formula	space group	method	result
TaRuCoMg	F-43m	r2SCAN meta-GGA	density of states within about 0.2 eV of the Fermi level 0.133 states/eV per atom; Drude plasma energy (mean over directions) 1.517 eV; resistivity times mean free path, ρλ (mean over directions) 74.87 10⁻¹⁶ Ω m²
CoRh2Pt	I-4m2	r2SCAN meta-GGA	density of states within about 0.2 eV of the Fermi level 1.039 states/eV per atom; mean Fermi velocity 3.270 10⁵ m/s; spin polarisation near the Fermi level -2.64 %; largest spin moment on one atom 2.236 μB